{"compound": "Ti6C2N3", "space_group": "C2/m", "method": "r²SCAN", "mass density [g/cm³]": 5.01, "cohesive energy Ec [eV atom⁻¹]": 6.78, "electronic DOS g(EF) [per eV per atom]": 0.37}